Computed values

amorphous 1:3:6 indium-gallium-zinc oxide, Zn atom (neighbours O at 1.96, 2.01, 2.16 and 2.20 Å; H at 1.73 Å; nearest metal Ga at 3.09 Å; 1.73 Å from the defect) at an O vacancy with one H 2.3 Å away (charge 0; as H on metal; the missing O was bonded to 1 Ga and 2 Zn; the metals nearest to the vacant site are Ga at 1.7 Å, Zn at 1.8 Å, Zn at 2.2 Å, Zn at 2.6 Å and Ga at 3.2 Å) by LAK on r²SCAN geometries (remark: not checked against measurements; a learned potential made the glass; the isotropic part lacks core polarization; this form is never the stable one in HSE06) -> contact hyperfine coupling to the Zn-67 nucleus 36.3 MHz, ⁶⁷Zn hyperfine tensor eigenvalue closest to zero 31.2 MHz, zinc-67 principal hyperfine parameter A of intermediate magnitude 32.7 MHz, ⁶⁷Zn hyperfine coupling Azz (largest-magnitude principal value) 44.9 MHz
amorphous InGaZnO4 of low density (4.75 g/cm³), Zn atom (neighbours O at 1.96, 2.00, 2.01 and 2.02 Å; nearest metal Zn at 2.87 Å; 3.45 Å from the defect) at an O vacancy holding one H (charge 0; as H on metal; the missing O was bonded to 2 In and 1 Zn; nearest metals In at 2.1 Å, Zn at 2.5 Å, In at 2.5 Å, Zn at 2.6 Å and Zn at 3.7 Å) by LAK on r²SCAN geometries (remark: not checked against measurements; a learned potential made the glass; the isotropic part lacks core polarization; this form is never the stable one in HSE06) -> contact hyperfine coupling to the Zn-67 nucleus 9.4 MHz, ⁶⁷Zn hyperfine tensor eigenvalue closest to zero 8.7 MHz, zinc-67 principal hyperfine parameter A of intermediate magnitude 8.8 MHz, ⁶⁷Zn hyperfine coupling Azz (largest-magnitude principal value) 10.7 MHz
amorphous 2:3:1 indium-gallium-zinc oxide, Zn atom (neighbours O at 1.87, 1.93 and 1.99 Å; nearest metal Ga at 3.06 Å; 2.1 Å from the defect) at an O vacancy with one H 3.0 Å away (charge 0; as H on metal; the missing O was bonded to 2 Ga and 1 Zn; the metals nearest to the vacant site are Zn at 2.1 Å, In at 2.1 Å, In at 2.5 Å, Ga at 3.2 Å and Ga at 3.6 Å) by HSE06 on r²SCAN geometries (remark: not checked against measurements; a learned potential made the glass; the isotropic part lacks core polarization; this form is never the stable one in HSE06) -> contact hyperfine coupling to the Zn-67 nucleus 25.0 MHz, ⁶⁷Zn hyperfine tensor eigenvalue closest to zero 20.0 MHz, zinc-67 principal hyperfine parameter A of intermediate magnitude 23.2 MHz, ⁶⁷Zn hyperfine coupling Azz (largest-magnitude principal value) 31.6 MHz
amorphous Ga-Zn-O with Ga:Zn = 1:5, Zn atom (neighbours O at 1.93, 1.97 and 2.04 Å; nearest metal Zn at 2.75 Å; 2.04 Å from the defect) at an O vacancy holding one H (charge 0; as H on metal; the missing O was bonded to 4 Zn; nearest metals Zn at 2.0 Å, Zn at 2.0 Å, Zn at 2.1 Å, Zn at 2.3 Å and Zn at 3.5 Å) by r2SCAN (remark: not checked against measurements; a learned potential made the glass; it may ionize in a larger cell; the isotropic part lacks core polarization; this form is never the stable one in HSE06) -> contact hyperfine coupling to the Zn-67 nucleus 296 MHz, ⁶⁷Zn hyperfine tensor eigenvalue closest to zero 284 MHz, zinc-67 principal hyperfine parameter A of intermediate magnitude 288 MHz, ⁶⁷Zn hyperfine coupling Azz (largest-magnitude principal value) 316 MHz